First-principles data

monoclinic HfO2 (space group P21/c), Sc on Hf's site next to interstitial Cu, charge +2 by r2SCAN meta-GGA -> Bader atomic charge at a single O site (distance to defect centre: 5.4 Å) -1.34 e
amorphous InGaZnO4 quenched at 3 K/ps, O atom (bonded to 1 In and 2 Ga; 2.71 Å from the defect) at an O vacancy holding one H (charge -1; as H on metal; the missing O was bonded to 2 In and 1 Zn; nearest metals In at 1.8 Å, In at 1.9 Å, Zn at 2.2 Å, Ga at 3.3 Å and Zn at 3.5 Å) by r2SCAN meta-GGA (remark: not checked against measurements; a learned potential made the glass; it may ionize in a larger cell; metals trap two of the electrons, and in HSE06 such forms are almost never as stable as charge +1; without the cell's charged background, about 0.2 eV higher per unit of positive charge; with the core hole its sign may differ) -> initial-state O 1s core-level shift (CLS) from the mean O binding energy in the defect-free film -0.43 eV, initial-state O 1s core-level binding energy shift relative to the same atom in the defect-free structure -0.20 eV
bare Mo(110), band of the antisymmetric C-H stretch of CH3 bonded to Mo and Si (2 modes per cell) at the reacting site before the step F* + SiMe3* → SiMe3F (earlier: SiMe3F dissociates at its bond to F), 1.1 nm² cell by DFT (PBEsol) (remark: such values missed their lab check in r2SCAN+rVV10) -> intensity-weighted band centre (harmonic) 3043 1/cm
substitutional F at the O site in amorphous Ga2O3, at an O site originally bonded to Ga at 1.84 Å, Ga at 1.84 Å, Ga at 1.91 Å by HSE06 (relaxed in HSE06) (remark: a learned potential made the glass; not checked against measurements; one site in one model; one of its charges may have a lower form; may include the glass's own relaxation; the ion has left its site, so it's more like an interstitial near a neutral vacancy; includes a lasting rearrangement of the glass) -> trap depth E_c − E_t (+/−) 0.06 eV
monoclinic ZrO2, Ti-for-Zr substitution adjacent to a F-for-O substitution, charge -1, spin 1, on the O site with 3 Zr at a mean 2.09 Å, about C1 symmetry, nucleus: F with 2 Zr at 2.15 to 2.26 Å and 1 Ti at 2.20 Å, part of the defect, 2.2 Å from the atom with the most spin by HSE06 hybrid DFT -> net spin within the atom's Voronoi cell 0.022 electrons, net p-electron spin within the atom's projector augmented-wave sphere 0.002 electrons
one adsorbed Cu atom at an A-type step (square microfacet) of Cu(111) with an alternating Cu–Sn step edge by transition-state theory on RPBE with r²SCAN+rVV10's prefactor (remark: the same calculation in r2SCAN+rVV10 missed its lab check on barriers; the adatom is metastable, as it's lower once it enters or rearranges the surface; the added element's arrangement is assumed; the prefactor is assumed, and may be tenfold off; only a scale, as the barrier is under 3 kT) -> on-terrace surface-diffusion hopping rate per path at 25 °C 3e+11 s⁻¹, on-terrace surface-diffusion hopping rate per path at 100 °C 4.9e+11 s⁻¹, on-terrace surface-diffusion hopping rate per path at 250 °C 8.4e+11 s⁻¹, on-terrace surface-diffusion hopping rate per path at 400 °C 1.1e+12 s⁻¹
NbN (space group Fm-3m, #225), under a constant hydrostatic pressure of 4 GPa by r2SCAN meta-GGA (remark: in r2SCAN the structure is unstable, or nearly so, even before it's strained) -> a 4.393 Å; vs lab value: NbN (rock-salt, Fm-3m) at ambient pressure: a = 4.419 Å
α-cristobalite SiO2(101) slab bearing 4.9 single silanols (≡Si-OH) per square nanometer of surface, band of the O-H stretch of hydrogen-bonded OH bonded to Si (the lower in wavenumber of 2 such; one mode per cell) at the reacting site after the step O-H* + SiMe3(NC4H8) → O-SiMe2(NC4H8)* + CH4, 1.6 nm² cell by DFT (PBEsol) (remark: such values missed their lab check in r2SCAN+rVV10; the product may have lower forms) -> harmonic frequency ω 1808 1/cm
GaN (space group P63mc), cleavage through a sheet of In on Ga sites in the (10-10) plane, wurtzite structure, 1.51 In per nm² or 1 per 4 primitive cells of the plane, neutral cell, cut between atomic planes 1.84 Å apart, with Ga and N outermost on both sides by PBEsol on rescaled r²SCAN geometries (remark: not checked against measurements) -> rigid ΔW_sep per In atom (doped minus pure crystal) -0.47 eV, maximum traction under rigid separation (estimated at the r2SCAN peak-traction opening) 35.3 GPa, relative change in maximum cleavage stress with respect to the pristine crystal, estimated at the separation where the r²SCAN traction peaks -2.1 %
ordered Mg0.125Zn0.875Se (space group F-43m, #216), Pb-for-Zn substitution, an ordered alloy, on the 4b site with 4 Se neighbours at a mean 2.47 Å, with the pure elements as reservoirs by HSE06 hybrid DFT (remark: not checked against measurements) -> energy of defect formation with the Fermi level at the gap centre 1.97 eV, most stable charge state with the Fermi level at midgap 0.00 e, formation energy at the VBM for charge state +2 0.54 eV, formation energy at the VBM for charge state +1 0.96 eV, formation energy at the VBM for charge state 0 1.97 eV
3C-SiC (F-43m) with O on 6.25% of the Si sites (3.0×10²¹ cm⁻³), periodic array of neutral dopants, at the undoped r2SCAN lattice, site symmetry mm2, no spin-orbit coupling by LAK on r²SCAN geometries (remark: not checked against measurements) -> O-projected weight of the conduction-band edge 2.3 %, CBM spin splitting (minority − majority) -0.034 eV
amorphous In-Ga oxide (In:Ga = 1:5), O atom (bonded to 3 Ga; 2.73 Å from the defect) at an O vacancy holding two H (charge 0; as two H on metals; the missing O was bonded to 3 Ga; nearest metals Ga at 2.0 Å, Ga at 2.1 Å, Ga at 2.5 Å, Ga at 3.4 Å and In at 3.5 Å) by r2SCAN meta-GGA (remark: such values missed their lab check; a learned potential made the glass) -> C_Q(¹⁷O) 5.10 MHz, asymmetry parameter η of the electric field gradient tensor 0.89